{"formula": "the gas-phase ligand exchange TiCl4 + Si2H6 → TiHCl3 + SiH3SiH2Cl", "xc": "ωB97X-D3(BJ)", "Ti-H distance (new bond in the first product) [Å]": 1.65, "Ti-H Mayer bond order (new bond in the first product)": 0.97, "Hirshfeld charge on the Ti in the first product [e]": 0.44, "Si-Cl distance (new bond in the second product) [Å]": 2.06, "Si-Cl Mayer bond order (new bond in the second product)": 1.11, "Hirshfeld charge on the Si at the reaction site in the second product [e]": 0.25}
{"formula": "gaseous TiHF3", "case": "name: trifluorohydridotitanium", "xc": "ωB97X-D3(BJ)", "Ti-H distance [Å]": 1.666, "Ti-F distance (center to ligand) [Å]": 1.745, "F-Ti-F angle [degrees]": 113, "F-Ti-H angle [degrees]": 105}
{"formula": "exchange reaction Ti(CH3)Cl3(g) + Si2H6(g) → TiHCl3(g) + CH3SiH2SiH3(g)", "xc": "ωB97X-D3(BJ)", "Ti-H distance (new bond in the first product) [Å]": 1.65, "Ti-H Mayer bond order (new bond in the first product)": 0.97, "Hirshfeld charge on the Ti in the first product [e]": 0.44, "Si-C distance (new bond in the second product) [Å]": 1.88, "Si-C Mayer bond order (new bond in the second product)": 1.11, "Hirshfeld charge on the Si at the reaction site in the second product [e]": 0.23}